Computed values

When the reaction O-[C3H9Si]* + Mo(NtBu)2(NMe2)2 → O-Mo(NtBu)2(NMe2)* + [C3H9Si]NMe2 (Mo(NtBu)2(NMe2)2 = bis(tert-butylimido)bis(dimethylamido)molybdenum) at a full inhibitor layer of (dimethylamino)trimethylsilane (bound by SiMe3(NMe2) + H* → SiC3H9* + C2H7N; 2.7 per nm²), less one molecule per cell, on amorphous Al2O3 with 7.2 OH per nm² (1.11 nm² cell, gas at 10 Pa) is calculated with transition-state theory on ωB97M-V//r²SCAN+rVV10 (remark: not checked against measurements; crowded by its periodic images; one patch of a glass that a learned potential made; the slab has a lower form; with estimated vibrations), the log10 of net reaction events per site per second at 150 °C, disregarding competing reactions is -9.8, the log10 of net reaction events per site per second at 250 °C, disregarding competing reactions is -9.0 and the log10 of net reaction events per site per second at 350 °C, disregarding competing reactions is -8.4. When the reaction Ru(chd)(CO)3 → Ru(chd)(CO)2* + CO (Ru(chd)(CO)3 = tricarbonyl(1,3-cyclohexadiene)ruthenium) at a full inhibitor layer of bis(dimethylamino)dimethylsilane (bound by SiMe2(NMe2)2 + H* → SiC4H12N* + C2H7N; 0.7 per nm²) on methylated amorphous SiO2 (a model of SiOCH), with 2.8 Si-CH3 and 1.4 OH per nm² (1.45 nm² cell, gas at 10 Pa) is calculated with transition-state theory on ωB97M-V//r²SCAN+rVV10 (remark: not checked against measurements; a spectator ligand has slipped on or left its metal; from a constrained structure, not a true saddle; one patch of a glass that a learned potential made; the constraint may raise the top; the slab may have a lower form; the true top may be higher; with estimated vibrations), the log10 of net reaction events per site per second at 150 °C, disregarding competing reactions is -19.9, the log10 of net reaction events per site per second at 250 °C, disregarding competing reactions is -16.3 and the log10 of net reaction events per site per second at 350 °C, disregarding competing reactions is -13.9. When the reaction HfCp(NMe2)3 → Hf(C5H5)(NMe2)2* + NMe2* (HfCp(NMe2)3 = (cyclopentadienyl)tris(dimethylamido)hafnium) at a full inhibitor layer of HCOOH (bound by HCOOH → CHO2* + ½ H2; 7.6 per nm²), less one molecule per cell, on bare Ru(0001) slab (cell footprint 1.57 nm², gas pressure set to 10 Pa) is calculated with transition-state theory on rev-vdW-DF2//r²SCAN+rVV10 (remark: not checked against measurements; an unconfirmed saddle; the inhibitors move aside, over an unknown barrier; with estimated vibrations), the log10 of net reaction events per site per second at 150 °C, disregarding competing reactions is -21.1, the log10 of net reaction events per site per second at 250 °C, disregarding competing reactions is -18.4 and the log10 of net reaction events per site per second at 350 °C, disregarding competing reactions is -16.5. When the reaction O-[C5H13O2Si]* + Hf(NEtMe)4 → O-Hf(NEtMe)3* + [C5H13O2Si]NEtMe* (Hf(NEtMe)4 = tetrakis(ethylmethylamido)hafnium) at a full inhibitor layer of trimethoxy(propyl)silane (bound by Si(nPr)(OMe)3 + H* → SiC5H13O2* + CH4O; 2.5 per nm²), less one molecule per cell, on OH-terminated amorphous HfO₂ (6.7 OH nm⁻²) (cell footprint 1.19 nm², gas pressure set to 10 Pa) is calculated with transition-state theory on r²SCAN+rVV10 (remark: not checked against measurements; a by-product's leaving isn't counted; an unconfirmed saddle; crowded by its periodic images; one patch of a glass that a learned potential made; other bonds change too; the product can fall back, so it assumes a further step that takes 1 s; with estimated vibrations), the log10 of net reaction events per site per second at 150 °C, disregarding competing reactions is -19.4, the log10 of net reaction events per site per second at 250 °C, disregarding competing reactions is -19.6 and the log10 of net reaction events per site per second at 350 °C, disregarding competing reactions is -19.7.